BeBrCl in Ima2; LDA (remark: doubtful: it includes the strain energy of another functional's geometry); enthalpy of mixing ΔH_mix from the Ibam end members BeCl₂ and BeBr₂ 1.951 meV/atom
ordered BeBr₁.₅Cl₀.₅ in Cm; LDA (remark: doubtful: it includes the strain energy of another functional's geometry); enthalpy of mixing ΔH_mix from the Ibam end members BeCl₂ and BeBr₂ 4.649 meV/atom